rhombohedral Ag6O6Se in R-3 by DFT (PBEsol) -> near-Fermi-level density of states (DOS, window half-width ≈ 0.4 eV) 0.225 states/eV per atom
hexagonal Mo3NbSe8 in P-6m2 by AM05+SOC -> near-Fermi-level density of states (DOS, window half-width ≈ 0.4 eV) 0.241 states/eV per atom
orthorhombic B4MoNbReV in Amm2, (100) biaxial strain, ε = +1% by r2SCAN meta-GGA -> near-Fermi-level density of states (DOS, window half-width ≈ 0.4 eV) 0.424 states/eV per atom, strain-induced change in total energy 3.842 meV/atom, mean in-plane stress σ∥ (positive = tensile) 5.947 GPa
TiNiAl6 in C2 by BLYP -> near-Fermi-level density of states (DOS, window half-width ≈ 0.4 eV) 0.412 states/eV per atom
rhombohedral Cr4Se8Sr in R-3m, antiferromagnetic order between adjacent (10-10) planes by DFT (PBEsol) -> near-Fermi-level density of states (DOS, window half-width ≈ 0.4 eV) 0.461 states/eV per atom, maximum site-projected spin moment 2.551 Bohr magnetons, total energy with respect to the ferromagnetically initialized calculation -19.78 meV per Cr atom
trigonal MoSe6Te2Zr3 in P3m1, at 4.5 GPa by TASK -> near-Fermi-level density of states (DOS, window half-width ≈ 0.4 eV) 0.268 states/eV per atom
rhombohedral Mo6Pt7 in R-3m, keeping the Ta6Pt7 lattice by AM05 -> near-Fermi-level density of states (DOS, window half-width ≈ 0.4 eV) 0.951 states/eV per atom
In2Au4BiSb in Amm2, -1.6% uniaxial strain along [010] by r2SCAN meta-GGA -> near-Fermi-level density of states (DOS, window half-width ≈ 0.4 eV) 0.367 states/eV per atom, longitudinal stress in uniaxial tension (+) or compression (−) -0.758 GPa